Computed values

## reduced-density amorphous InGaZnO₄ (ρ = 5.53 g cm⁻³), O atom (neighbours Ga at 1.86 Å (which has 4 O), In at 2.20 Å (6 O), In at 2.22 Å (5 O), In at 2.29 Å (5 O)), defect-free, melt-quenched sample 1, broadened by 1 eV, energy scale aligned to the experimental peak of ZnO
r²SCAN with a full core hole results
remark: such values missed their lab check; a learned potential made the glass
O K-edge absorption threshold (taken at a cross-section of 0.25 Mb): 531.97 eV
O K-edge absorption centroid position in the 528–548 eV window: 538.55 eV
1st peak energy in O K-XANES (of 3 peaks): 533.6 eV
O K-edge XAS peak position (peak 2 of 3): 537.4 eV
position of the 3rd of 3 oxygen K-edge X-ray absorption peaks: 539.4 eV

## aqueous reaction Si(OH)F₂-NHSiH₃ + HF₂⁻ (Si–N scission, SiN_x cluster model), 3 additional explicit water molecules, 1 M etchant, associative mechanism
PBE0-D3(BJ)/SMD//B3LYP-D4 results
remark: this method missed its lab check; no saddle was found, so a constrained structure stands in for it; in ωB97M-V/SMD it lies below a neighboring minimum, so is no barrier from that side
ΔG(TS3, Si–N cleavage) vs. separated reactants at 25 °C: -5.1 kJ mol⁻¹

## gas-phase dissociative ionization e⁻ + Se(SiMe3)Cl → Se(SiMe3) + Cl⁺ + 2 e⁻
ωB97M-V//ωB97X-D3(BJ) results
remark: not checked against measurements
0 K thermochemical limit for the reaction: 15.61 eV

## orthorhombic intermetallic TaSn₂ (#70), r2SCAN-optimized geometry with lattice parameters a < b < c
r²SCAN + SOC + Boltzmann transport with a constant mean free path results
remark: the same calculation in r2SCAN missed its lab check
weak-field ordinary Hall coefficient at 295 K with the magnetic field along the a axis: -3.17 ×10⁻¹⁰ m³/C
low-field Hall coefficient R0 for H ∥ b at T = 295 K: -0.411 ×10⁻¹⁰ m³/C
low-field ordinary Hall coefficient RH at 295 K for B ∥ c: -0.825 ×10⁻¹⁰ m³/C
directional mean of the ordinary Hall coefficient for ωcτ ≪ 1 at 295 K (RH < 0 for electrons): -1.47 ×10⁻¹⁰ m³/C

## overall reaction Ru(CO)₅(g) + 6 Al(C₂H₅)₃(g) = RuAl₆(s) + 9 C₂H₄(g) + 9 C₂H₆(g) + 5 CO(g)
r²SCAN+rVV10//rev-vdW-DF2 results
remark: this method missed its lab check, putting depositions too far uphill
ΔEel for the reaction: 2.74 eV
Gibbs reaction energy at 200 °C, all gases at 1 bar each: -7.48 eV
Gibbs reaction energy at 300 °C, all gases at 1 bar each: -9.47 eV
Gibbs reaction energy at 400 °C, all gases at 1 bar each: -11.39 eV

## cubic intermetallic Na₃AgIn₂ (#227), structure optimized with r2SCAN
PBEsol + Boltzmann transport with a constant mean free path results
remark: not checked against measurements
three-axis-averaged transverse orbital Δρ/ρ(0) at Bℓ = 100 T nm (ℓ the mean free path): 4.7 %
three-axis-averaged transverse orbital Δρ/ρ(0) at Bℓ = 1000 T nm (ℓ the mean free path): 58 %
orbital magnetoresistance with field parallel to current (average of three axes, B times mean free path = 100 T nm): 2.5 %
orbital magnetoresistance with field parallel to current (average of three axes, B times mean free path = 1000 T nm): 29 %

## β-Si₃N₄(0001) surface terminated with 6.0 NH₂ and 6.0 NH per nm², band of the Si-N stretch of NH2 bonded to Si (mixed with the motion of the slab's own bonds; one mode per cell) at the reacting site after the step N-H* + HfCp(NMe2)3 → N-Hf(C5H5)(NMe2)2* + HNMe2, 1.5 nm² surface cell
rev-vdW-DF2 results
remark: not checked against measurements; the product may have lower forms
absolute IR intensity A per cell (E-field perpendicular to the surface): 0.0 km/mol

## Pca2_1 Hf₀.₅Zr₀.₅O₂ (100) slab in vacuum (7 cation layers), clean slab, c as the polar axis, Hf layers alternating with Zr layers
HSE06 on r²SCAN+rVV10 geometries results
remark: not checked against measurements; the k-mesh can miss a band edge
electron affinity of the P+ face measured from the bulk EC: 2.90 eV
bulk-referenced electron affinity (negative polarization face): 3.15 eV

## tmm adsorbed on Al-terminated θ-CuAl2(001), tmm: trimethylenemethane
rev-vdW-DF2 results
remark: this method missed its lab check
energy of formation from CH₄(g) and H₂(g): 2.46 eV

## c-boron nitride, Sn_B, +1 charge state, excluding phonon scattering by free carriers
r²SCAN + T-matrix and Boltzmann transport results
remark: this method missed its lab check on dopants that give free carriers; the defect's scattering is probably a little low
κL at 300 K with 1 × 10¹⁷ defects/cm³: 808 W m-1 K-1
κ_lat(300 K) at a defect concentration of 1×10¹⁸ cm⁻³: 773 W m-1 K-1
lattice thermal conductivity κl (300 K, 1e19 defects/cm³): 630 W m-1 K-1
phononic thermal conductivity at 300 K with 1 × 10²⁰ defects per cubic centimeter: 300 W m-1 K-1
phonon heat conductivity for 1 × 10²¹ defects per cubic centimeter at 300 K: 76.9 W m-1 K-1

## H-Si(110) surface, reaction Ga(CH3)3(g) + H* → Ga(CH3)2* + CH4(g) (exchange with a surface group; the two bonds swap partners) at a surface Si atom, cell area 1.25 nm²
HSE06-D3(BJ)//r²SCAN+rVV10 with a ωB97M-V cluster correction results
remark: not checked against measurements
energy of adsorption of the unreacted species (exothermic taken as negative): -0.46 eV
overall reaction energy ΔE (isolated reactants → isolated products): -0.82 eV
reaction energy from isolated reactants to adsorbed products (before desorption): -0.95 eV
ΔE for desorption of the volatile product: 0.13 eV

## decomposition of surface-bound CH₂ to surface-bound CH and hydrogen adatom on Rh(211)
r²SCAN+rVV10//rev-vdW-DF2 results
remark: not checked against measurements; the slab's lower magnetic state isn't used
reaction energy at infinite separation of the adsorbed species: -0.70 eV

## fluorine segregated at the Mo(110)∥N-terminated wz-AlN(0001̄) coincidence interface, one impurity atom per 0.84 nm², near-coincidence match of 6:5 surface cells, in-plane rotation 19.5°, misfit accommodated by straining AlN 1.4% and -0.6%
RPBE results
remark: the same calculation in r2SCAN missed its lab check; an idealized interface, with no sites tried inside the AlN; a lower, rearranged form isn't counted; a lower, rearranged form on a fracture surface isn't counted; includes a transfer of charge that parted faces wouldn't have
Rice-Wang ΔW_sep per solute, solute retained on the cleaved AlN surface (< 0 embrittling): -0.70 eV

## the gas-phase dissociative ionization e⁻ + SiPhCl2 → SiPhCl + Cl⁺ + 2 e⁻
B2GP-PLYP-D3(BJ)//ωB97X-D3(BJ) results
remark: not checked against measurements
0 K thermochemical limit for the reaction: 16.12 eV

## perovskite (SrTiO₃)_4 containing 1 Sr-site La and 1 Ti-site Al, lowest arrangement found, (001) film clamped to the lattice of SrVO3, space group P2, pseudocubic axes a ≤ b
PBEsol on r²SCAN+rVV10 geometries results
remark: not checked against measurements; for one orientation of the dopants
average a-axis dynamical effective charge of strontium: 2.58 e
mean Born effective charge Z*bb of Sr: 2.51 e
site-averaged BEC of Sr along c: 2.67 e
average a-axis dynamical effective charge of lanthanum: 4.09 e
mean Born effective charge Z*bb of La: 4.39 e
site-averaged BEC of La along c: 4.36 e

## gas-phase dissociative ionization e⁻ + InMe(vinyl) → In(vinyl)⁺ + CH3 + 2 e⁻
CCSD(T)//ωB97X-D3(BJ) results
remark: not checked against measurements
0 K thermochemical limit for the reaction: 8.57 eV

## initially unpassivated aluminum (110) surface with oxygen adsorbed to an areal density of 13.3 atoms/nm², reaction H2O(g) → O(surface) + H2(g), 0.90 nm² supercell
r²SCAN+rVV10 results
remark: this method missed its lab check; a rebuilt layer, which a real surface needn't reach
cumulative average reaction energy up to this coverage, starting from zero: -2.44 eV

## P42/nmc tetragonal ZrO₂ containing 6.25% germanium on the metal sites, epitaxially strained to the (111) plane of the polar phase at +1% biaxial strain, in its own lowest-energy orientation, single Zr₃₀Ge₂O₆₄ SQS
r²SCAN+rVV10 results
crystallographic density: 5.991 g/cm^3
effective IR-active phonon frequency: 226 1/cm

## wurtzite Al₀.₆₇Sc₀.₃₃N with 16.7% La on the cation sublattice, (0001) film, -2% biaxial strain, one Al₂₄Sc₁₆La₈N₄₈ SQS
LDA results
remark: not checked against measurements
static dielectric tensor component ε11 = ε22 at constant strain (3 ∥ c): 14.50
static k value along c at fixed strain: 16.81

## monoclinic Bi₄I (bismuth iodide) (#12), r2SCAN-relaxed structure, b < c < a
HSE06 results
remark: without dispersion, so weakly bound layers or chains may lie too far apart
resistivity-mean free path product ρλ in the constant-λ approximation (from the orientationally averaged conductivity): 65.3 ×10⁻¹⁶ Ω m²

## fluorinated β-Ga2O3(010), with 11.6 F per nm², ligand transfer F* + Al(C2H5)3 → C2H5* + AlF(C2H5)2, which hands C2H5 to a top Ga atom (originally bonded to 3 F and 2 O), 1.37 nm² cell
HSE06-D3(BJ)//r²SCAN+rVV10 results
remark: r2SCAN+rVV10 missed its lab check on barriers; the saddle may be that of another motion; the surface is metastable, as it has a lower form
transition-state energy relative to the separated reactants: -2.47 eV
Ea,rev (from the adsorbed products): 0.67 eV
overall barrier height with desorption, max(Ej − Ei) for state j after state i: 1.70 eV

## bare Mo(110), Mo(CO)6 adsorbed on a full inhibitor layer of pyridine (bound by pyridine → C5H4N* + ½ H2; 4.6 per nm²), less one molecule per cell,, 1.54 nm² cell
r²SCAN+rVV10 results
remark: it binds more strongly between the inhibitors
smallest separation between an O atom of the molecule and an H atom of an inhibitor: 2.36 Å
height of the precursor Mo atom above the topmost heavy atom of the undisturbed layer: 2.8 Å
Bader net charge of the adsorbate: -0.09 e

## initially bare Ge(100), with buckled dimers (p(2×2)), after adsorbing 9.4 O per nm², reaction O(g) → O(surface), 1.28 nm² cell
RPBE//r²SCAN+rVV10 results
remark: r2SCAN+rVV10 missed its lab check on metals; a rebuilt layer, which a real surface needn't reach
cumulative average reaction energy up to this coverage, starting from zero: -5.26 eV

## gas-phase reaction Al(CH3CH(CH2)CH3)2(Me-amd) → Al(CH3NC(CH2)NCH3)(CH3CH(CH2)CH3) + CH3CH(CH3)CH3, Me-amd: N,N'-dimethylacetamidinate
PBE0-D3(BJ) results
remark: not checked against measurements
ΔH_rxn at 298 K: 133.7 kJ mol⁻¹
ΔrS(298 K, 1 bar): 151 J/(mol K)